Formula, Symmetry, System, Functional, Remark, Result, measured
V2AgPd5, "I4/mmm, #139", fixed V2NiPd5 cell, GGA-PBEsol, without LO-TO splitting, ω_max(Γ) 282 1/cm, -
NaIrSe2, "R-3m, #166", -, GGA-PBEsol, -, theoretical band gap Eg 0.6 eV, -
tungstenite (WS2), "P6_3/mmc, #194", +1% strain applied along the [11-20] axis, GFN1-xTB (tight binding), doubtful: it relaxed to a cell whose proportions differ from the given one's by over 8%, theoretical band gap Eg 1.8 eV, unstrained WS2 (P63/mmc): band gap = 1.3 eV (approximate)
Au2InSn3, "P-4m2, #115", -, HSE06 hybrid DFT, without LO-TO splitting, ω_max(Γ) 144 1/cm, -
SrLaAuSTe2, "Cmcm, #63", -, MS2, doubtful: it includes the strain energy of another functional's geometry, ΔEf -1.4 eV/atom, -
Au2HgSnS3Te, "Cm, #8", -, WC, -, ΔEf -0.1 eV/atom, -
Cs2AgAuTe2, "P-6m2, #187", -1% strain applied along the [0001] axis, PET-OMat-S+D3(BJ) (machine-learned potential), -, mean atomic volume 36 A^3/atom, -
La4NiPt3Si4, "C2, #5", at 1 GPa, MACE-MPA-0 (machine-learned potential), -, mean atomic volume 22 A^3/atom, -
Pb5Sn2S5Se2, "R3m, #160", -, AM05, -, ΔEf -0.5 eV/atom, -
BeZnSe2, "I-42d, #122", -, r2SCAN meta-GGA, -, "theoretical direct gap Eg,dir 3.156 eV", -
Ca2WSe5, "C2, #5", -, GGA-PBEsol, -, K0 25 GPa, -
Hf2ZrS4Se2, "P3m1, #156", -, HSE06+D3(BJ), -, CBM effective mass 0.54 m_0, -
HfGeSi2O8, "Immm, #71", -, HSE06 hybrid DFT, -, CBM effective mass 0.40 m_0, -
SnSi3, P-4m2, -, HSE06 hybrid DFT, -, theoretical band gap Eg 0.8 eV, -
CdSe, "Fm-3m, #225", -, HSE06 hybrid DFT, -, theoretical band gap Eg 0.3 eV, "CdSe (α, P63mc): band gap = 1.74 eV (298 K)"
AlAs, -, -0.75% biaxial strain parallel to (110), GGA-PBEsol, -, strain energy 1.203 meV atom⁻¹; average in-plane stress (tensile positive) -1.114 GPa, -